DFT results

At the rev-vdW-DF2 level, MoSTe3Ti (#156) shows an atomic volume of 24 Å^3/atom.
At the GGA-PBE level, Ca2NbO6Sc (#123) shows an atomic volume of 13 Å^3/atom.